DFT results

Task: estimate the LAK on r²SCAN geometries result for a Zn atom (bonded to 4 O; 2.25 Å from the defect) at an O vacancy (charge +2; the missing O was bonded to 1 In and 3 Zn; nearest metals In at 2.1 Å, Zn at 2.3 Å, Zn at 2.7 Å, Zn at 3.1 Å and Zn at 3.2 Å) in amorphous In-Zn oxide (In:Zn = 1:3) (remark: such values missed their lab check; a learned potential made the glass).
Answer: ⁶⁷Zn NMR quadrupolar coupling parameter C_Q 42.7 MHz

Q: What does DFT-PBEsol give for the Mo monomer on a monolayer of Rh strained pseudomorphically to Cu(111) (remark: the same calculation in r2SCAN+rVV10 missed its lab check on metal adatoms; the added element's arrangement is assumed)?
A: The adsorption energy referenced to the isolated gas-phase atom (negative if bound) is -5.332 eV.

Q: What does hybrid DFT (HSE06) give for an O vacancy near the o-Hf$_{0.5}$Zr$_{0.5}$O$_2$(100)/a-SiO$_2$ interface (depth 1.8 Å into o-Hf$_{0.5}$Zr$_{0.5}$O$_2$ measured from interface 2, 1 Hf + 2 Zr coordination) (remark: one site in one model; this method missed its lab check)?
A: The (0/-2) charge transition level above the a-SiO$_2$ VBM is 5.39 eV and the E$_C$ − E$_t$ (0/-2, a-SiO$_2$) is 2.08 eV.

Q: What does HSE06 on r²SCAN geometries give for an O atom (neighbours Ga at 1.81 Å (which has 4 O), Zn at 1.98 Å (4 O), Ga at 2.04 Å (5 O); 2.53 Å from the defect) at interstitial H (charge -1; as H on metal; nearest metals Zn at 1.7 Å, Zn at 1.7 Å, Zn at 2.4 Å, Zn at 3.1 Å and In at 3.1 Å) in non-crystalline In–Ga–Zn oxide with [In]:[Ga]:[Zn] = 1:3:2 (remark: such values missed their lab check; a learned potential made the glass; usually not the lowest form at this charge)?
A: The ¹⁷O quadrupolar coupling constant C_Q is 6.34 MHz and the quadrupolar asymmetry parameter η$_Q$ is 0.21.

Task: estimate the r²SCAN+rVV10 result for Ge on Sn's site in free-standing monolayer SnO.
Answer: thermodynamically stable charge state with the Fermi level at mid-gap 0.00 e

Q: What does r²SCAN+rVV10 give for one He atom on free-standing monolayer h-BN with a triangular nine-atom hole (six B and three N) whose 9 rim atoms each carry one H (at the maximum of the minimum-energy path through the sheet) (remark: within the noise)?
A: The guest harmonic frequency ω (mode 2 in descending order, sheet held rigid) is 95 cm-1.

Q: What does RPBE ΔSCF on r²SCAN+rVV10 geometries give for a surface Co atom (bonded to 9 Co, and to Hf of the adsorbate; 0.1 Å below the adsorbate-free surface's top heavy atom) beside the adsorbed product of the step HfCl4 → HfCl3* + Cl* on adsorbate-free Co (0001) facet (surface coverage 1.19 nm⁻²) (remark: its lab check passed, but had no case like this; the product may have lower forms; about the mean of a spin-split line)?
A: The Co 2p3/2 chemical shift referenced to the substrate's own Co 2p3/2 line is 0.08 eV.

Q: What does B2GP-PLYP-D3(BJ)//ωB97X-D3(BJ) give for the gas-phase dissociative electron attachment e⁻ + TiCpMe3 → TiMe3 + Cp⁻ (remark: not checked against measurements)?
A: The reaction threshold energy from thermochemistry at 0 K is 2.19 eV.

Task: estimate the rev-vdW-DF2 result for Cu(acac)2 adsorbed on Al-terminated θ-CuAl2(001) precovered with 1.6 acac per nm² (1.83 nm² cell, acac: acetylacetonate) (remark: the surface itself rearranges; the layer rearranges into a higher form than its reference, and a lower one may exist; it may split as it lands).
Answer: net atoms-in-molecules (AIM) charge of the adsorbate -3.53 e, change in surface work function after adsorption -0.43 eV and highest adsorbate normal-mode frequency (harmonic approximation) 3093 cm-1

Task: estimate the DFT (LDA) result for antipolar orthorhombic Pbca Hf$_{0.5}$Zr$_{0.5}$O$_2$ with a magnesium cation fraction of 3.12% and a compensating oxygen-vacancy concentration of 1.56% of O sites (in-plane cell vectors of the polar phase's (111) plane scaled by +3% biaxial strain, own orientation of lowest energy, one special quasi-random Zr$_{16}$Hf$_{15}$MgO$_{63}$ cell) (remark: not checked against measurements).
Answer: relative energy (polar Pca2_1 film = 0) 4.8 meV per formula unit

Q: What does r²SCAN+rVV10 give for trisilylamine adsorbed on amorphous InGaZnO4 with 6.9 OH per nm² (coverage 0.86 per nm², reacted: split into Si3NH8 (on O) and H (on Ga), 1 Si-H bond opened) (remark: not checked against measurements; one small patch, and a learned potential made the glass; the surface is metastable, as it has a lower form; other products may be lower)?
A: The energy of reactive adsorption from the gas phase, negative for exothermic adsorption is -1.92 eV.

Task: estimate the ωB97M-V/SMD//B3LYP-D4 result for the aqueous cleavage of the Sn-O bond of Sn(CH3)(OH)2-OSn(OH)2CH3 (a cluster model of a tin-oxo resist) by oxalic acid (+3 explicit H₂O, c(etchant) = 1 mol/L, metal first coordinates the entering group, alternative to the most favorable path found) (remark: this method missed its lab check; rough, as a constrained structure stands in for a saddle; the metal has fewer neighbors than in many solids, so may react far more easily than its film; the metal may hold too few waters; ωB97M-V's barriers on metals are below measured ones; forms with a further bridge, which can be much lower, were left out).
Answer: Δ‡G at 25 °C (greatest increase from the reactants or any preceding local minimum) 32.2 kJ mol⁻¹

Q: What does transition-state theory on optB88-vdW//r²SCAN+rVV10 give for the reaction O-H* + SiMe3(NMe2) → O-SiMe3* + HNMe2 (SiMe3(NMe2) = (dimethylamino)trimethylsilane) on amorphous HfO2 with 6.7 OH per nm² (1.19 nm² cell, gas at 10 Pa) (remark: not checked against measurements; one patch of a glass that a learned potential made; other bonds change too)?
A: The Arrhenius desorption energy E$_{des}$ of the gaseous product, T = 250 °C is 0.64 eV and the log10 of the first-order rate constant for desorption of the gaseous product in s⁻¹ at 250 °C is 10.6.

Task: estimate the HSE06 ΔSCF on r²SCAN+rVV10 geometries result for a C atom (in C6H16HfN2; bonded to 3 H and N; one of 2 alike) of the adsorbed product of the step O-Hf(NEtMe)3* + H → O-Hf(NEtMe)2* + HNEtMe (earlier: Hf(NEtMe)4 binds at O-H and loses NEtMe as HNEtMe) on OH-terminated α-cristobalite SiO$_2$(101) bearing 4.9 single Si–OH groups per square nanometer (surface coverage 0.61 nm⁻²) (remark: not checked against measurements; the product may have lower forms).
Answer: C 1s BE shift with respect to C attached to 3 H and one N in gas-phase tetrakis(ethylmethylamino)hafnium 0.13 eV

Q: What does PBEsol ΔSCF on r²SCAN+rVV10 geometries give for an O atom (in C7H5O2Ru; bonded to C, and to Ru of the surface; one of 2 alike) of reacted RuCpEt(CO)2 (split into C7H5O2Ru (on Ru) and C2H5 (on Ru)) on Ru(0001)-(2×2) with 0.25 ML of O in hcp sites (surface coverage 0.99 nm⁻²) (remark: its lab check passed, but had no case like this; other products may be lower)?
A: The O 1s binding energy (referenced to the Fermi level, calibrated to one measured line) is 531.28 eV.

Q: What does RPBE//r²SCAN+rVV10 give for the removal of one surface atom as ZrF4(g) on fluorinated monoclinic ZrO2(001), with 7.5 bridging F per nm², after adsorbing 7.5 HF per nm² (1.07 nm² cell) (remark: not checked against measurements; a rebuilt layer, which a real surface needn't reach; an upper bound)?
A: The ΔE$_{removal}$ at the most favorable site found, with any ligands drawn from the surface is 1.04 eV.